Computed values

With BLYP, we obtain for the (11-20) surface plane of BaPd2Ge (space group No. 194) (4.4 Å thin film) (remark: doubtful) a mean density of states in a window of roughly ±0.2 eV centred on EF of 0.300 states/eV per atom.
With PBEsol, we obtain for the (110) surface plane of WMo2Cr (space group No. 99) (6.5 Å thin film) a specific surface energy of 3.28 J/m².